SnO2, freestanding sheet, uniaxial strain of +2% in the sheet plane, transverse to the shortest primitive vector; DFT (PBEsol); CBM effective mass: 0.35 mₑ
B2 CsBr; WC; CBM effective mass: 0.30 mₑ
SrEuMg4Sb4 in P2/m; PBEsol+U (remark: doubtful); CBM effective mass: 0.27 mₑ
Al8Se5S3 in Cm; r2SCAN+rVV10 (remark: doubtful); CBM effective mass: 0.50 mₑ
rock-salt AgCl in Fm-3m; DFT (PBE); CBM effective mass: 0.27 mₑ; vs measured: electron mass = 0.43 m_e (polaron mass, cyclotron resonance)
SnGeS3Se in P1, +3% (001) biaxial strain, out-of-plane dimension fixed; optB86b-vdW; CBM effective mass: 0.39 mₑ
Zn2Al2O5 in P63/mmc, -3% (10-10) biaxial strain, out-of-plane dimension fixed; DFT (PBEsol); CBM effective mass: 0.33 mₑ
KLiMn3O6 in C2; PBE+U (remark: doubtful); CBM effective mass: 3.64 mₑ
Zn2As2O7 in C2/m; DFT (PBE); CBM effective mass: 0.27 mₑ
tetragonal BiOBr in P4/nmm, +2.4% biaxial strain in the (001) plane; DFT (r2SCAN); CBM effective mass: 0.39 mₑ
In2GaSe3, freestanding sheet, uniaxial Δa/a_0 = +0.5%, with a the shortest lattice vector; DFT (PBEsol); CBM effective mass: 0.17 mₑ
LaLuTa2O8 in C2, (100)-plane biaxial strain: -1.2%; DFT-LDA; CBM effective mass: 1.38 mₑ
wurtzite SiC, +1.6% (10-10) biaxial strain, out-of-plane dimension fixed; revTPSS; CBM effective mass: 0.35 mₑ; vs measured: unstrained SiC (alpha, wurtzite, P63mc): electron mass = 0.6 m_e (300 K)
InAl2AsSb2 in I-4m2; DFT-LDA; CBM effective mass: 0.05 mₑ
Mo2S3Se, freestanding sheet, strained +0.5% along both in-plane axes; DFT (PBE); CBM effective mass: 0.48 mₑ
Sb2AlGaN4 in Pm; vdW-DF-cx (remark: doubtful); CBM effective mass: 0.86 mₑ